Calculated properties

compound	space group	method	energy of formation [eV per atom]
tetragonal LaSbSe	#129	r2SCAN+rVV10	-1.8
monoclinic Hf3Lu4Se12	#12	r2SCAN+D4	-1.8
WRe4C3	P63/mmc	r²SCAN	0.0
tetragonal Al8Os8Ru8Ti6CsAs2	#123	r²SCAN	-0.7
monoclinic lead aluminate	#8	r²SCAN	-2.7
hexagonal AlU2C	#194	r²SCAN	-0.1
rhombohedral Al3FeO6	#146	HSE	-2.8
Y5Hf3N8	P4/mmm	r²SCAN	-1.9